Calculations on zinc-blende boron monophosphide (space group F-43m) with GW (G0W0@PBE) yield a calculated energy gap of 1.92 eV. Measurements on it find a band gap of 2.1 eV (indirect). With MACE-MPA-0 (machine-learned potential), we obtain for PtNi3Al4 (space group R3) (remark: without LO-TO splitting) a highest optical phonon frequency at Γ of 355 cm⁻¹. Calculations on GeSnO3 (space group Pm-3m) with PBE0 yield a calculated direct band gap of 4.229 eV. Calculations on rutile (titanium(IV) oxide) (-0.5% biaxial strain parallel to (001)) with PBE0 yield a calculated direct band gap of 4.087 eV. In experiments on unstrained TiO2 (rutile, P42/mnm), the smallest direct gap is 3.2 eV. With r2SCAN, we obtain for Hf2Ag (space group I4/mmm) a formation enthalpy of -0.11 eV/atom. Calculations on GaAlP2 (space group P-4m2) (uniaxially strained by +0.75% along [100]) with GFN1-xTB (tight binding) yield a cell volume per atom of 22.0 Å3/atom. Calculations on Nb4C3 (space group R-3m) (uniaxially strained by -1.5% along [11-20]) with MEAM (force field) (remark: doubtful: the cells may differ in a second way, such as a distortion that only some of them made, so their differences needn't come from the stated change) yield a cell volume per atom of 12.8 Å3/atom. With vdW-DF, we obtain for LaCd (space group Pm-3m) (at the lattice parameters of LaZn) a calculated energy gap of 0.00 eV. Calculations on Hf2ZrGeO8 (space group Cm) (at the lattice parameters of Hf2TiGeO8) with mBJ (remark: doubtful) yield an effective mass of electrons of 2.09 m_e. Calculations on Mn2CoPdNi4 (space group Pmmm) with PBEsol yield a cell volume per atom of 11.3 Å3/atom. Calculations on TiCSi2O8 (space group C2) with PBE yield an orientationally averaged effective hole mass (harmonic average) of 2.902 m_e. With PET-OMAD-S+D3(BJ) (machine-learned potential), we obtain for Mo2SSe2Te (space group Cm) (uniaxially strained by +2.4% along [001]) an E_strain of 5.353 meV/atom and a uniaxial stress (+ tensile, − compressive) of 3.842 GPa. Calculations on Ru4PbSi3 (space group R3) with PBEsol yield a ρ of 10.04 g/cm³, an avg. NN distance r_NN of 2.442 angstrom, a unit-cell parameter a of 6.753 angstrom, a unit-cell parameter c of 8.745 angstrom and an average distance from the Pb site to its 13 nearest neighbors of 2.846 angstrom. With HSEsol, we obtain for VIrS4 (space group P21/c) (under 5 GPa pressure) a largest atomic spin magnetic moment of 2.106 μB. With PBE, we obtain for Ta3NbRu4 (space group I4/mmm) (under 4 GPa pressure) a density of states within about 0.2 eV of the Fermi energy of 0.863 states/eV per atom. Calculations on LiInC12 (space group P6/mmm) with PBEsol yield a ρ of 2.797 g/cm³, an avg. NN distance r_NN of 1.635 angstrom, a unit-cell parameter a of 4.285 angstrom, a unit-cell parameter c of 9.928 angstrom and an average distance from the In site to its 12 nearest neighbors of 3.419 angstrom. With PBE, we obtain for AuNi2 (space group I4/mmm) (spins alternating (100) planes) a largest atomic spin magnetic moment of 0.000 μB. Calculations on a 2D form of In3GaSe3S (both in-plane lattice constants changed by +2.4%) with LDA yield a VBM depth below vacuum of 6.11 eV. With PBEsol, we obtain for Mo2WN3 (space group P-6m2) a formation enthalpy of -0.46 eV/atom. With GW (G0W0@PBE), we obtain for NaMgAs (space group P4/nmm) a calculated energy gap of 1.69 eV. Calculations on HgZn3S4 (space group P3m1) with PBE (remark: doubtful) yield a mean electronic dielectric constant ε_∞ of 6.873 and a directionally averaged long-wavelength refractive index of 2.622. Calculations on ZrTiGe2 (space group Pmma) (+1% biaxial strain in the (001) plane) with PBEsol yield a unit-cell parameter a of 7.665 angstrom, a lattice parameter b of 3.859 angstrom, a unit-cell parameter c of 4.663 angstrom, a ρ of 6.847 g/cm³, an avg. NN distance r_NN of 2.721 angstrom and a minimum first-shell coordination distance d_min of Ti of 2.721 angstrom. Calculations on Ba2AgAuP2 (space group P-6m2) with PET-OMat-S (machine-learned potential) yield an elastic tensor component C44 of 27.19 GPa. Calculations on ZrNbN2 (space group P4/mmm) (-4.5% (001) biaxial strain, out-of-plane dimension fixed) with r2SCAN yield a density of states within about 0.2 eV of the Fermi energy of 0.343 states/eV per atom and a mean Fermi speed of 9.902 10⁵ m/s.